crystal, system, method, remark, result
perovskite compound SrGeO3, "stress-free, space group Pm-3m, pseudocubic axes a ≤ b ≤ c, single domain at 0 K and fixed strain", r2SCAN+rVV10 with PBEsol's Born charges and ε∞, "not checked against measurements; its symmetry isn't settled; the gap is narrow, which makes responses unsure", dielectric constant along a between fields of ±1 MV/cm 20.1; induced polarization along the a axis at E = 1 MV/cm 1.69 μC/cm2; stored energy density at 1 MV/cm along a 0.85 J/cm³
TiO2 with a rutile-type crystal structure, "(111) film at +3% biaxial strain, space group Cc, the ideal rutile cell's axes a ≤ b, single domain at 0 K and fixed strain", DFT (PBEsol), "the same calculation in r2SCAN+rVV10 missed its lab check; functionals disagree on how polar it is; the cell is polar, so this may be a frozen ferroelectric's response; undoped rutile TiO2 comes out much too soft", out-of-plane dielectric constant between fields of ±1 MV/cm 225; out-of-plane ΔP at 1 MV/cm (stiffer polarity) 16.55 μC/cm2; volumetric energy storage density (ESD) at 1 MV/cm across the film thickness in the stiffer bias polarity 7.55 J/cm³
rutile-type TiO2 with 1 substitutional Al on the Ti sublattice and 1 interstitial H per 8-formula-unit cell, "-2% biaxially strained (110) film, most favorable arrangement found, P1 structure, a ≤ b in the ideal rutile setting, single-domain fixed-strain response at 0 K", DFT (PBEsol), "the same calculation in r2SCAN+rVV10 missed its lab check; the cell is polar, so this may be a frozen ferroelectric's response; undoped rutile TiO2 comes out much too soft", out-of-plane dielectric constant between fields of ±1 MV/cm 64.1; out-of-plane ΔP at 1 MV/cm (stiffer polarity) 4.58 μC/cm2; volumetric energy storage density (ESD) at 1 MV/cm across the film thickness in the stiffer bias polarity 2.20 J/cm³
Ruddlesden-Popper phase Ba3Zr2O7, "(001) film at +2% biaxial strain, space group Cmcm, the ideal Ruddlesden-Popper cell's axes a ≤ b, single domain at 0 K and fixed strain", r2SCAN+rVV10 with PBEsol's Born charges and ε∞, not checked against measurements, out-of-plane dielectric constant between fields of ±1 MV/cm 21.4; electric-field-induced polarisation normal to the film plane at 1 MV/cm 1.81 μC/cm2; stored energy density at an out-of-plane field of 1 MV/cm 0.90 J/cm³
anatase TiO2 with 4 Ta for Ti and 1 Ti vacancy in 12 formula units, "lowest arrangement found, stress-free, space group P1, the ideal anatase cell's axes a ≤ b, single domain at 0 K and fixed strain", DFT (PBEsol), the same calculation in r2SCAN+rVV10 missed its lab check, "relative permittivity ε_r in the b direction from the D–E chord between ±1 MV/cm 59.0; P_ind along b (E = 1 MV/cm, stiffer sense) 4.92 μC/cm2; energy storage density at 1 MV/cm along b, in the stiffer direction 2.39 J/cm³; b-axis polarization induced by a 1 MV/cm field of the softer polarity 5.36 μC/cm2; stored energy density at 1 MV/cm along the b axis for the softer field polarity 2.68 J/cm³"
perovskite compound SrTiO3, "(001) film at +3% biaxial strain, space group Ima2, pseudocubic axes a ≤ b, single domain at 0 K and fixed strain", r2SCAN+rVV10 with PBEsol's Born charges and ε∞, "this method missed its lab check; the cell is polar, so this may be a frozen ferroelectric's response; omits the quantum motion that keeps real SrTiO3 non-polar", out-of-plane dielectric constant between fields of ±1 MV/cm 63.0; electric-field-induced polarisation normal to the film plane at 1 MV/cm 5.49 μC/cm2; stored energy density at an out-of-plane field of 1 MV/cm 2.73 J/cm³
perovskite SrSnO3, "(110) film at 0% biaxial strain, space group Pnma, pseudocubic axes a ≤ b, single domain at 0 K and fixed strain", r2SCAN+rVV10 with PBEsol's Born charges and ε∞, not checked against measurements; functionals give different space groups, out-of-plane dielectric constant between fields of ±1 MV/cm 16.2; electric-field-induced polarisation normal to the film plane at 1 MV/cm 1.34 μC/cm2; stored energy density at an out-of-plane field of 1 MV/cm 0.67 J/cm³
defective SrTiO3 in the perovskite structure with 1 O vacancy and 2 Sr-site Na per 4 f.u., "T = 0 K, single domain, strain fixed at the zero-stress geometry, most favorable configuration found, SG Cm, pseudocubic a ≤ b ≤ c", DFT (PBEsol), the same calculation in r2SCAN+rVV10 missed its lab check; omits the quantum motion that keeps real SrTiO3 non-polar, dielectric constant along a between fields of ±1 MV/cm 44.4; induced polarization along the a axis at E = 1 MV/cm 3.85 μC/cm2; stored energy density at 1 MV/cm along a 1.90 J/cm³
Ruddlesden-Popper Sr3Ti2O7, "(001) film clamped to the lattice of SrVO3, space group Ccce, the ideal Ruddlesden-Popper cell's axes a ≤ b, single domain at 0 K and fixed strain", DFT (PBEsol), the same calculation in r2SCAN+rVV10 missed its lab check, out-of-plane dielectric constant between fields of ±1 MV/cm 35.8; electric-field-induced polarisation normal to the film plane at 1 MV/cm 3.08 μC/cm2; stored energy density at an out-of-plane field of 1 MV/cm 1.54 J/cm³
anatase-phase TiO2 in which 1 La and 1 V replace Ti atoms in a cell of 8 formula units, "most stable configuration found, cell and ions fully relaxed, P1 symmetry, ideal anatase axes (a ≤ b), single-domain response at fixed strain, T = 0 K", DFT (PBEsol), "the same calculation in r2SCAN+rVV10 missed its lab check; functionals give different space groups; the cell is polar, so this may be a frozen ferroelectric's response", "relative permittivity ε_r in the b direction from the D–E chord between ±1 MV/cm 79.1; P_ind along b (E = 1 MV/cm, stiffer sense) 5.95 μC/cm2; energy storage density at 1 MV/cm along b, in the stiffer direction 2.34 J/cm³; b-axis polarization induced by a 1 MV/cm field of the softer polarity 7.88 μC/cm2; stored energy density at 1 MV/cm along the b axis for the softer field polarity 2.41 J/cm³"
anatase TiO2 supercell of 8 formula units with 1 Sr and 2 Ta substituting for Ti, "most stable configuration found, cell and ions fully relaxed, P1 symmetry, ideal anatase axes (a ≤ b), single-domain response at fixed strain, T = 0 K", DFT (PBEsol), "the same calculation in r2SCAN+rVV10 missed its lab check; the field probably drives it into or near another form; the cell is polar, so this may be a frozen ferroelectric's response", "relative permittivity ε_r in the b direction from the D–E chord between ±1 MV/cm 85.9; P_ind along b (E = 1 MV/cm, stiffer sense) 5.86 μC/cm2; energy storage density at 1 MV/cm along b, in the stiffer direction 3.02 J/cm³; b-axis polarization induced by a 1 MV/cm field of the softer polarity 9.18 μC/cm2; stored energy density at 1 MV/cm along the b axis for the softer field polarity 5.12 J/cm³"
perovskite compound TbScO3, "Pnma symmetry, zero-stress reference cell, pseudo-cubic basis c ≥ b ≥ a, single domain, fixed-cell response at 0 K", DFT (PBEsol), not checked against measurements, "ΔD/(ε_0 ΔE) along c between E = ±1 MV/cm 29.9; induced polarization along c at 1 MV/cm 2.56 μC/cm2; W_st (1 MV/cm, E ∥ c) 1.28 J/cm³"
anatase TiO2 with 1 La for Ti and 1 Ta for Ti in 8 formula units, "lowest arrangement found, stress-free, space group P1, the ideal anatase cell's axes a ≤ b, single domain at 0 K and fixed strain", r2SCAN+rVV10 with PBEsol's Born charges and ε∞, "this method missed its lab check; the cell is polar, so this may be a frozen ferroelectric's response", "dielectric constant along a between fields of ±1 MV/cm 44.8; ΔP_a at E = 1 MV/cm (stiffer polarity) 3.73 μC/cm2; energy stored per unit volume at 1 MV/cm along a, in the less easily polarised sense 1.85 J/cm³; induced dipole moment per unit volume along a at 1 MV/cm (softer bias polarity) 4.03 μC/cm2; energy storage density (ESD) at 1 MV/cm in the softer of the ±a directions 2.05 J/cm³"
Hf-alloyed SrTiO3 perovskite with 1 Hf on the Ti sublattice per 4 formula units, "(001) epilayer with -1% strain along both in-plane directions, space group P1, referred to pseudocubic axes a ≤ b, monodomain, constant strain, 0 K", DFT-LDA, "the same calculation in r2SCAN+rVV10 missed its lab check; functionals give different space groups; for one orientation of the dopants; the cell is polar, so this may be a frozen ferroelectric's response; omits the quantum motion that keeps real SrTiO3 non-polar", out-of-plane dielectric constant between fields of ±1 MV/cm 52.3; out-of-plane ΔP at 1 MV/cm (stiffer polarity) 3.80 μC/cm2; volumetric energy storage density (ESD) at 1 MV/cm across the film thickness in the stiffer bias polarity 1.85 J/cm³
MgO in the B1 (NaCl) phase, "(001) film clamped to the lattice of VN, space group I4/mmm, pseudocubic axes a ≤ b, single domain at 0 K and fixed strain", DFT-LDA, "not checked against measurements; r2SCAN+rVV10 misses the rise in permittivity seen in real (Be,Mg)O films", out-of-plane dielectric constant between fields of ±1 MV/cm 13.1; electric-field-induced polarisation normal to the film plane at 1 MV/cm 1.07 μC/cm2; stored energy density at an out-of-plane field of 1 MV/cm 0.54 J/cm³
rutile TiO2/GeO2 (110) superlattice, "1 and 3 cation planes in turn, stress-free, space group Pmm2, the ideal rutile cell's axes a ≤ b, single domain at 0 K and fixed strain", DFT-LDA, "the same calculation in r2SCAN+rVV10 missed its lab check; functionals disagree on whether it's polar; the cell is polar, so this may be a frozen ferroelectric's response; undoped rutile TiO2 comes out much too soft", "k value normal to the layers between fields of ±1 MV/cm 18.8; induced polarization P_ind (1 MV/cm, E ⊥ layers) 1.57 μC/cm2; dielectric energy density under a field of 1 MV/cm applied normal to the layers 0.79 J/cm³"
perovskite compound CaTiO3, "(001) film at -3% biaxial strain, space group Pm, pseudocubic axes a ≤ b, single domain at 0 K and fixed strain", DFT-LDA, "the same calculation in r2SCAN+rVV10 missed its lab check; the cell is polar, so this may be a frozen ferroelectric's response; r2SCAN+rVV10 overestimates undoped CaTiO3's permittivity", out-of-plane dielectric constant between fields of ±1 MV/cm 59.7; out-of-plane ΔP at 1 MV/cm (stiffer polarity) 4.09 μC/cm2; volumetric energy storage density (ESD) at 1 MV/cm across the film thickness in the stiffer bias polarity 1.96 J/cm³
anatase TiO2 with 2 Mg for Ti and 2 O vacancies in 8 formula units, "lowest arrangement found, stress-free, space group P21, the ideal anatase cell's axes a ≤ b, single domain at 0 K and fixed strain", DFT (PBEsol), the same calculation in r2SCAN+rVV10 missed its lab check; the anatase cell is probably only metastable; the anatase cell is partly reconstructed, ΔD/(ε_0 ΔE) along c between E = ±1 MV/cm 23.3; field-induced polarization at 1 MV/cm along c (stiffer field polarity) 1.97 μC/cm2; dielectric energy density at 1 MV/cm along the stiffer of the ±c directions 0.98 J/cm³; P(1 MV/cm) − P(0) along c in the softer sense 1.98 μC/cm2; energy storage density at 1 MV/cm in the softer direction along the c axis 0.98 J/cm³
a (001) superlattice of perovskite SrTiO3 and BaTiO3, "1 and 3 cation planes in turn, stress-free, space group Cm, pseudocubic axes a ≤ b, single domain at 0 K and fixed strain", DFT (PBEsol), "the same calculation in r2SCAN+rVV10 missed its lab check; seems to include a switch that may be irreversible; the cell is polar, so this may be a frozen ferroelectric's response; omits the quantum motion that keeps real SrTiO3 non-polar", "k value normal to the layers between fields of ±1 MV/cm 285; polarization induced by 1 MV/cm (normal to the layers, in the stiffer sense) 4.94 μC/cm²; energy density stored at 1 MV/cm (normal to the layers, in the stiffer sense) 2.32 J/cm³; polarization induced by 1 MV/cm (normal to the layers, in the softer sense) 45.44 μC/cm²; energy density stored at 1 MV/cm (normal to the layers, in the softer sense) 3.87 J/cm³"
Ga-doped rutile TiO2 with 2 Ga replacing Ti and 1 O vacancy per 8 formula units, "lowest-energy configuration found, (110) film epitaxially strained to IrO2, space group P1, ideal rutile axes with a ≤ b, single domain at 0 K and constant strain", DFT-LDA, "the same calculation in r2SCAN+rVV10 missed its lab check; for one orientation of the dopants; the cell is polar, so this may be a frozen ferroelectric's response; undoped rutile TiO2 comes out much too soft", out-of-plane dielectric constant between fields of ±1 MV/cm 78.4; out-of-plane ΔP at 1 MV/cm (stiffer polarity) 5.58 μC/cm2; volumetric energy storage density (ESD) at 1 MV/cm across the film thickness in the stiffer bias polarity 2.68 J/cm³
rutile TiO2/GeO2 (100) superlattice, "2 and 2 cation planes in turn, stress-free, space group Pmn21, the ideal rutile cell's axes, single domain at 0 K and fixed strain", DFT (PBEsol), the same calculation in r2SCAN+rVV10 missed its lab check; undoped rutile TiO2 comes out much too soft, "k value normal to the layers between fields of ±1 MV/cm 28.2; induced polarization P_ind (1 MV/cm, E ⊥ layers) 2.41 μC/cm2; dielectric energy density under a field of 1 MV/cm applied normal to the layers 1.19 J/cm³"
Si-doped rutile TiO2 (1 Si replacing Ti in 8 formula units), "stress-free, space group C2/m, the ideal rutile cell's axes a ≤ b, single domain at 0 K and fixed strain", r2SCAN+rVV10 with PBEsol's Born charges and ε∞, this method missed its lab check; undoped rutile TiO2 comes out much too soft, "ΔD/(ε_0 ΔE) along c between E = ±1 MV/cm 115; induced polarization along c at 1 MV/cm 10.09 μC/cm2; W_st (1 MV/cm, E ∥ c) 4.96 J/cm³"
rutile TiO2 with 1 Al for Ti and 1 interstitial Li in 16 formula units, "lowest arrangement found, stress-free, space group Cm, the ideal rutile cell's axes a ≤ b, single domain at 0 K and fixed strain", DFT (PBEsol), the same calculation in r2SCAN+rVV10 missed its lab check; the rutile cell can't hold a distortion that may lower it; undoped rutile TiO2 comes out much too soft, "ΔD/(ε_0 ΔE) along c between E = ±1 MV/cm 168; induced polarization along c at 1 MV/cm 14.77 μC/cm2; W_st (1 MV/cm, E ∥ c) 7.16 J/cm³"
perovskite SrHfO3 with 1 La for Sr and 1 N for O in 8 formula units, "lowest arrangement found, stress-free, space group Pm, pseudocubic axes a ≤ b ≤ c, single domain at 0 K and fixed strain", r2SCAN+rVV10 with PBEsol's Born charges and ε∞, not checked against measurements, "ΔD/(ε_0 ΔE) along c between E = ±1 MV/cm 30.2; induced polarization along c at 1 MV/cm 2.58 μC/cm2; W_st (1 MV/cm, E ∥ c) 1.29 J/cm³"
perovskite CaTiO3 with 2 N for O and 1 O vacancy in 8 formula units, "lowest arrangement found, stress-free, space group P1, pseudocubic axes a ≤ b ≤ c, single domain at 0 K and fixed strain", DFT-LDA, "the same calculation in r2SCAN+rVV10 missed its lab check; the cell is polar, so this may be a frozen ferroelectric's response; r2SCAN+rVV10 overestimates undoped CaTiO3's permittivity", ΔD/(ε_0 ΔE) along c between E = ±1 MV/cm 106; field-induced polarization at 1 MV/cm along c (stiffer field polarity) 8.70 μC/cm2; dielectric energy density at 1 MV/cm along the stiffer of the ±c directions 3.71 J/cm³; P(1 MV/cm) − P(0) along c in the softer sense 9.86 μC/cm2; energy storage density at 1 MV/cm in the softer direction along the c axis 4.26 J/cm³
anatase cell of 16 TiO2 units with gallium replacing 1 of the titanium atoms and 1 Li in the interstices, "most stable configuration found, cell and ions fully relaxed, C2 symmetry, ideal anatase axes (a ≤ b), single-domain response at fixed strain, T = 0 K", DFT (PBEsol), the same calculation in r2SCAN+rVV10 missed its lab check, "relative permittivity ε_r in the b direction from the D–E chord between ±1 MV/cm 64.5; P_ind along b (E = 1 MV/cm, stiffer sense) 5.57 μC/cm2; energy storage density at 1 MV/cm along b, in the stiffer direction 2.75 J/cm³; b-axis polarization induced by a 1 MV/cm field of the softer polarity 5.67 μC/cm2; stored energy density at 1 MV/cm along the b axis for the softer field polarity 2.80 J/cm³"
8-formula-unit anatase TiO2 supercell with 7 Sn substituted for Ti, "single quasi-random structure, sp. gr. P-42m, a ≤ b (ideal anatase axes), single domain at 0 K, cell fixed at its stress-free shape and volume", DFT-LDA, the same calculation in r2SCAN+rVV10 missed its lab check, relative permittivity ε_r in the b direction from the D–E chord between ±1 MV/cm 12.0; field-induced polarization along b at 1 MV/cm 0.97 μC/cm2; energy storage density at 1 MV/cm along b 0.48 J/cm³
Al-doped rutile TiO2 with 2 Al replacing Ti and 1 O vacancy per 16 formula units, "lowest-energy configuration found, (001) film under +1% biaxial strain, space group Cm, ideal rutile axes with a ≤ b, single domain at 0 K and constant strain", r2SCAN+rVV10 with PBEsol's Born charges and ε∞, "this method missed its lab check; the rutile cell can't hold a distortion that may lower it; functionals disagree on whether it's polar; seems to include a switch that may be irreversible; the cell is polar, so this may be a frozen ferroelectric's response; undoped rutile TiO2 comes out much too soft", out-of-plane dielectric constant between fields of ±1 MV/cm 238; out-of-plane ΔP at 1 MV/cm (stiffer polarity) 16.57 μC/cm2; volumetric energy storage density (ESD) at 1 MV/cm across the film thickness in the stiffer bias polarity 5.97 J/cm³
anatase cell of 8 TiO2 units with nitrogen replacing 1 of the oxygen atoms and 1 H in the interstices, "minimum-energy arrangement among those tried, cell and ions relaxed to zero stress, Cm, a ≤ b along the undistorted anatase axes, single-domain state, fixed cell, 0 K", DFT (PBEsol), the same calculation in r2SCAN+rVV10 missed its lab check, relative permittivity ε_r in the b direction from the D–E chord between ±1 MV/cm 65.1; field-induced polarization along b at 1 MV/cm 5.67 μC/cm2; energy storage density at 1 MV/cm along b 2.80 J/cm³
Ba-alloyed SrTiO3 perovskite with 1 Ba on the Sr sublattice per 4 formula units, "(001) film at -3% biaxial strain, space group Cmm2, pseudocubic axes a ≤ b, single domain at 0 K and fixed strain", r2SCAN+rVV10 with PBEsol's Born charges and ε∞, "this method missed its lab check; for one orientation of the dopants; the cell is polar, so this may be a frozen ferroelectric's response; omits the quantum motion that keeps real SrTiO3 non-polar", out-of-plane dielectric constant between fields of ±1 MV/cm 34.7; out-of-plane ΔP at 1 MV/cm (stiffer polarity) 2.98 μC/cm2; volumetric energy storage density (ESD) at 1 MV/cm across the film thickness in the stiffer bias polarity 1.47 J/cm³
rutile TiO2/HfO2 (100) superlattice, "cation planes per layer: 5/1, stress-free, SG P2/m, axes: ideal rutile, single domain, const. strain, T = 0 K", DFT-LDA, the same calculation in r2SCAN+rVV10 missed its lab check; the rutile cell can't hold a distortion that may lower it; functionals disagree on whether it's polar; undoped rutile TiO2 comes out much too soft, "k value normal to the layers between fields of ±1 MV/cm 106; induced polarization P_ind (1 MV/cm, E ⊥ layers) 9.30 μC/cm2; dielectric energy density under a field of 1 MV/cm applied normal to the layers 4.57 J/cm³"
In-doped rutile TiO2 with 2 In replacing Ti and 1 O vacancy per 12 formula units, "lowest arrangement found, stress-free, space group Pm, the ideal rutile cell's axes a ≤ b, single domain at 0 K and fixed strain", r2SCAN+rVV10 with PBEsol's Born charges and ε∞, "this method missed its lab check; the rutile cell can't hold a distortion that may lower it; seems to include a switch that may be irreversible; the cell is polar, so this may be a frozen ferroelectric's response; undoped rutile TiO2 comes out much too soft", ΔD/(ε_0 ΔE) along c between E = ±1 MV/cm 132; field-induced polarization at 1 MV/cm along c (stiffer field polarity) 5.31 μC/cm2; dielectric energy density at 1 MV/cm along the stiffer of the ±c directions 2.50 J/cm³; P(1 MV/cm) − P(0) along c in the softer sense 17.91 μC/cm2; energy storage density at 1 MV/cm in the softer direction along the c axis 8.06 J/cm³